Q: What does r2SCAN molecular dynamics give for the recoil ejection of Hf from the surface of monoclinic HfO₂(1̄11), initially bare, with O replaced by 2 Br at 3.1 per nm² (Hf pushed directly away from the surface along its normal, 5 Hf-O and 2 Hf-Br bonds holding it, 2.43 Å beneath the uppermost atom, 1.31 nm² cell at 0 K) (remark: not checked against measurements; may be off, as the trajectory didn't conserve energy well; it passes close to another atom; from the kinematics of one elastic head-on hit from behind, so not a sputtering threshold)?
A: The minimum He ion energy to give the threshold recoil is 203 eV, the minimum Ne ion energy to give the threshold recoil is 47.8 eV, the minimum Ar ion energy to give the threshold recoil is 29.2 eV, the minimum Kr ion energy to give the threshold recoil is 20.1 eV, the minimum Xe ion energy to give the threshold recoil is 17.9 eV and the minimum electron energy to give the threshold recoil is 797 keV.

Task: estimate the r2SCAN molecular dynamics result for the recoil ejection of C from the surface of (0001) plane of graphite (θ = 0° kick along the outward normal to the uppermost atom (C, 3 C-C bonds), 1.30 nm² cell, 0 K) (remark: this method missed its lab check on differences between elements' cohesive energies; from the kinematics of one elastic head-on hit from behind, so not a sputtering threshold).
Answer: minimum He ion energy to give the threshold recoil 28.5 eV, minimum Ne ion energy to give the threshold recoil 22.8 eV, minimum Ar ion energy to give the threshold recoil 30.0 eV, minimum Kr ion energy to give the threshold recoil 48.7 eV, minimum Xe ion energy to give the threshold recoil 69.5 eV and minimum electron energy to give the threshold recoil 106 keV

Task: estimate the r2SCAN molecular dynamics result for the recoil ejection of F from the surface of initially bare Ge(100), with buckled dimers (p(2×2)), then modified (added HF: 3.1 per nm²) (kick along the outward normal to the F atom, which has 1 F-Ge bond to the surface and is outermost, 1.28 nm² cell at 0 K) (remark: this method missed its lab check on differences between elements' cohesive energies; from the kinematics of one elastic head-on hit from behind, so not a sputtering threshold).
Answer: minimum He ion energy to give the threshold recoil 8.91 eV, minimum Ne ion energy to give the threshold recoil 5.13 eV, minimum Ar ion energy to give the threshold recoil 5.86 eV, minimum Kr ion energy to give the threshold recoil 8.50 eV, minimum Xe ion energy to give the threshold recoil 11.6 eV and minimum electron energy to give the threshold recoil 42.6 keV

Task: estimate the r2SCAN molecular dynamics result for the recoil ejection of F from the surface of initially bare cubic TaN(100), then modified (N replaced by 3 F: 5.2 per nm²) (topmost F, bonded to 2 Ta atoms of the slab, initial velocity along the outward normal, 0.77 nm² supercell, T = 0 K) (remark: not checked against measurements; the fragment may still share charge with the slab where its flight was stopped; from the kinematics of one elastic head-on hit from behind, so not a sputtering threshold).
Answer: minimum He ion energy to give the threshold recoil 10.7 eV, minimum Ne ion energy to give the threshold recoil 6.15 eV, minimum Ar ion energy to give the threshold recoil 7.03 eV, minimum Kr ion energy to give the threshold recoil 10.2 eV, minimum Xe ion energy to give the threshold recoil 13.9 eV and minimum electron energy to give the threshold recoil 50.7 keV